(11-20) Zn2AgAu2Sr surface (P-3m1, trigonal), 8.9 Å thin film | hybrid DFT (HSE06) | calculated band gap: 0.00 eV
(010) SnRh5 surface (Cmmm, orthorhombic), 5.8 Å thin film | hybrid DFT (HSE06) | calculated band gap: 0.00 eV